DFT results

PBEsol predicts that In2GaAlSb4 (Pmm2) (-1.5% uniaxial strain along [010]) has an energy relative to the unstrained structure of 1.570 meV/atom and a σ_uniaxial (tensile > 0) of -1.026 GPa.
PET-OMAD-S (machine-learned potential) predicts that MoAl2 (I4_1/amd) (+2% (001) biaxial strain) has an energy relative to the unstrained structure of 7.540 meV/atom and a mean biaxial stress (tension positive) of 4.012 GPa.
MACE-MPA-0 (machine-learned potential) gives Ti8BiO7 (Cmmm) (+2.4% biaxial strain in the (001) plane, other dimensions held) an energy relative to the unstrained structure of 9.507 meV/atom and a mean biaxial stress (tension positive) of 4.743 GPa.
EAM (force field) gives TaW2Mo2 (C2/m) (+0.8% (001) biaxial strain) an energy relative to the unstrained structure of 2.939 meV/atom and a mean biaxial stress (tension positive) of 3.617 GPa.
PBE predicts that NbTi3O8 (Pmm2) (+2.4% biaxial strain in the (010) plane) has an energy relative to the unstrained structure of 10.93 meV/atom and a mean biaxial stress (tension positive) of 4.196 GPa.
PET-OMAD-S (machine-learned potential) gives t-hafnium dioxide (+1% (001) biaxial strain) an energy relative to the unstrained structure of 3.758 meV/atom and a mean biaxial stress (tension positive) of 5.479 GPa.
GFN1-xTB (tight binding) gives WC-type vanadium mononitride ([1-100] axis strained by +3%, remaining dimensions unchanged) an energy relative to the unstrained structure of 6.832 meV/atom and a σ_uniaxial (tensile > 0) of 7.859 GPa.
SevenNet-0 (machine-learned potential) gives CuZr (Pm-3m) (-3% (111) biaxial strain) an energy relative to the unstrained structure of 15.76 meV/atom and a mean biaxial stress (tension positive) of -4.982 GPa.
PBE gives LiSbSe2 (I4_1/amd) (+1.5% biaxial (100) strain at constant perpendicular cell length) an energy relative to the unstrained structure of 3.398 meV/atom and a mean biaxial stress (tension positive) of 1.460 GPa.
SevenNet-l3i5 (machine-learned potential) predicts that Fe3Co4Ni5 (Pmm2) (+3.6% shear strain between [001] and [010]) has an energy relative to the unstrained structure of 6.238 meV/atom and a tangential stress of 5.073 GPa.
PET-MAD-S 1.6 (machine-learned potential) gives ZrTi3Si4 (Pm) (-0.5% (001) biaxial strain) an energy relative to the unstrained structure of 0.677 meV/atom and a mean biaxial stress (tension positive) of -1.392 GPa.
PET-OMat-S (machine-learned potential) gives Ti2GaAl (Pmm2) (+3% uniaxial strain along [100]) an energy relative to the unstrained structure of 5.198 meV/atom and a σ_uniaxial (tensile > 0) of 3.298 GPa.
SevenNet-0 (machine-learned potential) gives KB2C6 (Amm2) (+1.5% strain applied along the [010] axis) an energy relative to the unstrained structure of 3.044 meV/atom and a σ_uniaxial (tensile > 0) of 4.682 GPa.
PBE+D3 gives SnGeO4 (P-42_1m) (under +2.25% shear between [100] and [001]) an energy relative to the unstrained structure of 1.622 meV/atom and a tangential stress of 2.007 GPa.
PET-OMAD-S (machine-learned potential) predicts that Nb3Ir (Pm-3n) (+2.4% (001) biaxial strain) has an energy relative to the unstrained structure of 22.36 meV/atom and a mean biaxial stress (tension positive) of 8.657 GPa.
PBE gives an atomically thin sheet of Sn2ZnO3 (strained +4% along both in-plane axes) an energy relative to the unstrained structure of 20.30 meV/atom and an average in-plane stress (tensile positive) of 2.131 N/m.
MEAM (force field) gives MnCo3 (R-3m) (-1% (0001) biaxial strain) an energy relative to the unstrained structure of 2.818 meV/atom and a mean biaxial stress (tension positive) of -4.093 GPa.
PBEsol gives Zn2GeSiN4 (Pc) (-1.2% uniaxial strain along [001]) an energy relative to the unstrained structure of 1.432 meV/atom and a σ_uniaxial (tensile > 0) of -3.417 GPa.
MACE-MPA-0 (machine-learned potential) gives ScInSi2O7 (C2) (+3% strain applied along the [010] axis) an energy relative to the unstrained structure of 4.742 meV/atom and a σ_uniaxial (tensile > 0) of 4.229 GPa.
Buckingham (force field) predicts that rutile titania (+1.5% (001) biaxial strain) has an energy relative to the unstrained structure of 6.224 meV/atom and a mean biaxial stress (tension positive) of 6.430 GPa.
Stillinger-Weber (force field) gives CdZn4S4Te (R3m) (+1% (0001) biaxial strain) an energy relative to the unstrained structure of 2.658 meV/atom and a mean biaxial stress (tension positive) of 1.842 GPa.
SevenNet-0 (machine-learned potential) predicts that RuCo3Si4 (R3) (-4.5% uniaxial strain along [1-100]) has an energy relative to the unstrained structure of 15.28 meV/atom and a σ_uniaxial (tensile > 0) of -9.887 GPa.
PET-OMAD-S (machine-learned potential) predicts that CuInTe2 (R3m) (-0.8% biaxial strain in the (0001) plane) has an energy relative to the unstrained structure of 1.193 meV/atom and a mean biaxial stress (tension positive) of -0.796 GPa.
PBE gives RuAl2 (I4/mmm) (+2% uniaxial strain along [100], other dimensions held) an energy relative to the unstrained structure of 4.713 meV/atom and a σ_uniaxial (tensile > 0) of 5.409 GPa.